Calculated properties

sulfuryl fluoride [P4₁2₁2] by r²SCAN+rVV10 -> ρ_calc 2.39 g/cc, ΔE vs. competing phases -78 meV atom⁻¹, atomization energy per atom 3.78 eV per atom
pyrochlore yttrium hafnate by r2SCAN -> ρ_calc 7.51 g/cc, ΔE vs. competing phases 34 meV atom⁻¹, atomization energy per atom 7.55 eV per atom
InS [Pnnm] by r2SCAN -> bulk modulus B_0 27 GPa
Pm-3m CuAu3(110) on Pnma Sr3GeO(100) by r²SCAN+rVV10 (remark: this method failed a lab check: work of separation) -> W_sep 2.25 J/m^2
Fm-3m Au(111) on P-3m1 Ba5Nb4O15(0001) by r²SCAN+rVV10 (remark: this method failed a lab check: work of separation) -> W_sep 0.568 J/m^2
film of Ca₃BN₃(110) [P4/mmm] on SrCaSn(001) [Pnma] by r²SCAN+rVV10 with HSE06 band edges -> barrier height for holes going from the film to the substrate -1.28 eV, barrier height for electrons going from the substrate to the film -0.605 eV
R-3m SmSI(0001) on F-43m GaAs(111)B, fit 2 by r²SCAN+rVV10 -> W_sep 0.193 J/m^2, minimum interfacial distance 2.96 Å, interface dipole potential step ΔV -0.842 eV
Pb(111)/GeO₂(101) (rutile type) by r²SCAN+rVV10 -> film–substrate separation 2.24 Å
PtSe₂(0001) [P3̄m1]/W(100) [Im3̄m] interface by r²SCAN+rVV10 -> W_sep 2.66 J/m^2, minimum interfacial distance 2.54 Å, contact potential difference (CPD) 0.498 eV
P4/mmm MnAl(001) on P63/mmc MgMoN2(10-12) by r²SCAN+rVV10 (remark: this method failed a lab check: work of separation) -> W_sep 3.23 J/m^2
Hf(101̄1) [P6₃/mmc]/Cu₂ZnSiTe₄(103) [I4̄2m] interface by r²SCAN+rVV10 (remark: this method failed a lab check: work of separation) -> W_sep 2.62 J/m^2
Fm-3m HfO2(110) on I4/m XeIF7(112) by r²SCAN+rVV10 -> W_sep 1.22 J/m^2, minimum interfacial distance 2.01 Å, interface dipole potential step ΔV -1.57 eV